Simulation summary

Compound & Symmetry & Case & Theory & Remark & Result \\
\hline
BiTaS4 & C2/m & - & HSE06+D3(BJ) & - & calculated E_gap 0.00 eV \\
SnGaIr2Fe4 & No. 115 & same cell size and shape as Fe4Ir2GaGe & HSE & - & calculated E_gap 0.00 eV \\
YSc2S3 & P-3m1 & - & r²SCAN & - & unit-cell parameter a 3.762 Å; c-axis length 9.230 Å; D_calc 4.036 g/cm³; average distance from each atom to its closest neighbor 2.641 Å \\
Al2PdIr2MnTi2 & No. 115 & - & optB88-vdW & doubtful: it includes the strain energy of another functional's geometry & formation energy -0.87 eV atom⁻¹ \\